Calculated properties

PBE gives zircon-type ScPO4 in I41/amd (+2% biaxial strain in the (001) plane) an energy relative to the unstrained cell of 4.895 meV/atom and a mean in-plane stress, positive in tension of 3.829 GPa.

r2SCAN predicts that Pb2Sn8Se5Te5 in Cm (-2.4% biaxial strain in the (001) plane) has an energy relative to the unstrained cell of 6.391 meV/atom and a mean in-plane stress, positive in tension of -1.448 GPa.

MACE-MPA-0 (machine-learned potential) predicts that VNbO4 in Cmmm (biaxial ε∥ = +3.6%, (001) plane) has an energy relative to the unstrained cell of 22.87 meV/atom and a mean in-plane stress, positive in tension of 8.604 GPa.

MEAM (force field) predicts that Pd in Fm-3m (+1% biaxial strain in the (001) plane) has an energy relative to the unstrained cell of 1.248 meV/atom and a mean in-plane stress, positive in tension of 1.323 GPa.